DFT results

| Crystal | Symmetry | System | Functional | Remark | ħω_min of the three N normal modes (frozen host) [meV] | Intermediate ħω of the three localized N modes in a rigid host lattice [meV] | Highest N vibrational frequency ħω in the rigid-lattice approximation [meV] |
|---|---|---|---|---|---|---|---|
| tetragonal ruthenium(IV) oxide (RuO2) | P42/mnm | bound N–vacancy pair, with the vacancy on the Ru site,, N coordinated to 1 O, one O atom shifted from its own site onto the Ru sublattice | DFT (r2SCAN) | run without spin, though r2SCAN would give the crystal moments | 55 | 60 | 162 |